compound, space group, case, functional, remark, result
"hydroxylated monoclinic HfO2(001), with 7.6 bridging OH per nm²", -, "N atom (bonded to 3 F, and to Hf of the surface) of intact adsorbed NF3, coverage 0.95 per nm²", r²SCAN+rVV10, "at best metastable, as a reacted form is lower", minimum bond distance r_min(N–F) 1.36 Å; longest N-F bond distance 1.39 Å; adsorbate–substrate bond distance d(N–Hf) 2.81 Å; vertical offset Δz from the highest non-H atom of the pre-adsorption surface 1.4 Å
"TiO2-terminated (001) surface of tetragonal SrTiO3, bare before adsorbing 14.9 HCl per nm²", -, "reaction HCl(g) → HCl(surface, split or whole), cell area 1.21 nm²", RPBE//r²SCAN+rVV10, "not checked against measurements; a rebuilt layer, which a real surface needn't reach", "mean energy change of the reaction on going from zero to this coverage -0.65 eV; avg. reaction energy, initial coverage 9.9 nm⁻², final coverage as stated -0.38 eV"
AlTi2N, P63/mmc, "vacancy-mediated Ta diffusion, occupying the Al lattice site, associated with a missing Al atom", PBEsol on r²SCAN geometries, not checked against measurements, "vacancy–solute binding energy, positive for attraction 0.01 eV"
amorphous In-Zn mixed oxide with a molar In-to-Zn ratio of 2:1, -, "O atom (bonded to 3 In and 1 Zn; 3.40 Å from the defect) at interstitial H (charge -1; as a hydroxyl; nearest metals Zn at 2.4 Å, Zn at 2.5 Å, In at 2.7 Å, In at 2.8 Å and In at 3.0 Å)", r²SCAN, "not checked against measurements; a learned potential made the glass; metals trap two of the electrons, and in HSE06 such forms are almost never as stable as charge +1; includes a lasting rearrangement of the glass; without the cell's charged background, about 0.2 eV higher per unit of positive charge; with the core hole its sign may differ", initial-state ΔBE(O 1s) vs. the O mean in the defect-free film -0.53 eV; initial-state O 1s core-level binding energy shift relative to the same atom in the defect-free structure 0.16 eV